DFT results

crystal, method, result
GaSe/HfSSe vdW heterojunction, HSE06 with r2SCAN's spin-orbit shift, calculated Eg(HfSSe) 1.411 eV; calculated Eg(GaSe) 2.983 eV
PtTeSe/Mo0.25W0.75S2 vdW heterojunction, HSE06 with r2SCAN's spin-orbit shift, calculated Eg(Mo0.25W0.75S2) 2.048 eV; calculated Eg(PtTeSe) 1.131 eV
GeS/ZrSe3 vdW heterojunction, HSE06 with r2SCAN's spin-orbit shift, calculated Eg(ZrSe3) 1.222 eV; calculated Eg(GeS) 2.380 eV
HfSSe/WSi2N4 vdW heterojunction, HSE06 with r2SCAN's spin-orbit shift, calculated Eg(WSi2N4) 2.730 eV; calculated Eg(HfSSe) 1.411 eV
MoTeS/WTeS vdW heterojunction, HSE06 with r2SCAN's spin-orbit shift, calculated Eg(WTeS) 1.649 eV; calculated Eg(MoTeS) 1.490 eV
MoSTe on WS2, HSE06 with r2SCAN's spin-orbit shift, calculated Eg(WS2) 2.044 eV; calculated Eg(MoSTe) 1.490 eV
SnS on ZrNBr, HSE06 with r2SCAN's spin-orbit shift, calculated Eg(ZrNBr) 2.579 eV; calculated Eg(SnS) 2.126 eV
PtSeS on PtSe2, HSE06 with r2SCAN's spin-orbit shift, calculated Eg(PtSe2) 1.741 eV; calculated Eg(PtSeS) 2.111 eV
In2Se3-tet on Mo0.25W0.75Te2, HSE06 with r2SCAN's spin-orbit shift, calculated Eg(Mo0.25W0.75Te2) 1.223 eV; calculated Eg(In2Se3-tet) 1.504 eV
In2Se3-tet/ZnPS3 vdW heterojunction, HSE06 with r2SCAN's spin-orbit shift, calculated Eg(ZnPS3) 3.430 eV; calculated Eg(In2Se3-tet) 1.504 eV
MoTeS/HfS2 vdW heterojunction, HSE06 with r2SCAN's spin-orbit shift, calculated Eg(HfS2) 2.007 eV; calculated Eg(MoTeS) 1.490 eV
Mo0.25W0.75S2/MoTeS vdW heterojunction, HSE06 with r2SCAN's spin-orbit shift, calculated Eg(MoTeS) 1.490 eV; calculated Eg(Mo0.25W0.75S2) 2.048 eV